r2SCAN on r2SCAN+rVV10 geometries gives a surface Ru atom (bonded to 9 Ru, and to 2 C of the adsorbate; 0.2 Å above the adsorbate-free surface's top heavy atom; one of 2 alike) beside intact adsorbed dicobalt hexacarbonyl tert-butylacetylene on bare (0001)-oriented ruthenium surface (0.63 nm⁻² coverage) (remark: partly dissociated, with a bond stretched by over 18%) a ground-state Bader charge of Ru of 0.14 e and a Bader charge on Ru in the core-hole state, including the charge of the hole of -0.16 e.
r2SCAN meta-GGA gives an Ru atom inserted into amorphous Sc2O3 (defect charge +1, energetically preferred site of each cell, arithmetic mean over cells) (remark: a learned potential made the glass) a Bader charge on the Ru atom of 0.64 e and a total magnetic moment of 1 μ_B.
r2SCAN meta-GGA predicts that a Ru_{Si} center in cubic Mo3Si (trimolybdenum silicide) (No. 223) has a Bader charge on Ru of -0.89 e, a local magnetic moment on Ru of 0 μ_B, a relaxation volume of 3.2 Å³ and a shortest Ru-Mo interatomic distance of 2.75 angstrom.
r2SCAN meta-GGA gives a Ru_{Al} center in cubic AlIr (No. 221) a Bader charge on Ru of -0.01 e, a local magnetic moment on Ru of 0.35 μ_B, a relaxation volume of 3.1 Å³, a shortest Ru-Ir interatomic distance of 2.65 angstrom and a shortest Ru-Al interatomic distance of 2.94 angstrom.
r2SCAN on r2SCAN+rVV10 geometries gives a surface Ru atom (bonded to H, 6 Al and 4 Ru; level with the adsorbate-free surface's top heavy atom) beside intact adsorbed dicobalt hexacarbonyl tert-butylacetylene on bare RuAl(110) (coverage 1.00 per nm²) (remark: partly dissociated, with a bond stretched by over 18%; at best metastable, as a reacted form is lower) a ground-state Bader charge of Ru of -1.76 e and a Bader charge on Ru in the core-hole state, including the charge of the hole of -1.59 e.
r2SCAN on r2SCAN+rVV10 geometries predicts that a Ru atom (bonded to 5 C, and to 4 Mo of the surface) of intact adsorbed (benzene)(1,3-cyclohexadiene)ruthenium on bare Mo(110) (coverage 0.89 per nm²) (remark: partly dissociated, with a bond stretched by over 18%) has a ground-state Bader charge of Ru of -0.03 e, a Bader charge on Ru in the core-hole state, including the charge of the hole of -0.27 e and a number of electrons gained by the adsorbate on core-hole formation from Bader analysis, which overestimates the charge transfer of 1.02.
r2SCAN meta-GGA predicts that an Ru atom inserted into amorphous TiSi2O6 (defect charge +2, energetically preferred site of each cell, arithmetic mean over cells) (remark: a learned potential made the glass) has a Bader charge on the Ru atom of 1.30 e and a total magnetic moment of 1 μ_B.
r2SCAN meta-GGA gives vacancy-assisted ruthenium migration in cubic AuAl2 (purple plague) (No. 225) (replacing aluminum, with an aluminum-site vacancy as its partner) a ruthenium Bader net charge in the minimum-energy state of -1.46 e, a μ(Ru) in the lowest-energy state of 0 μ_B, a relaxation volume Ω_rel of the lowest-energy state of -6.1 Å³, a d_min(Ru-Al) in the lowest-energy configuration of 2.57 angstrom and a d_min(Ru-Au) in the lowest-energy configuration of 2.98 angstrom.